Simulation summary

Task: estimate the HSE result for a S–Cl defect pair (S_Si–Cl_i) in diamond cubic Si [Fd-3m] (charge 0, spin 1/2, about Cs symmetry, nucleus: Cl with 1 Si at 2.09 Å, part of the defect, 2.76 Å from the atom with the most spin) (remark: the isotropic part lacks core polarization; in a test radical the isotropic part was over 25% off the all-electron value).
Answer: smallest-magnitude principal component of A(³⁵Cl) 77.7 MHz, intermediate-magnitude principal value of the ³⁵Cl hyperfine tensor 82.8 MHz and largest-magnitude principal value of the ³⁵Cl hyperfine tensor 83.7 MHz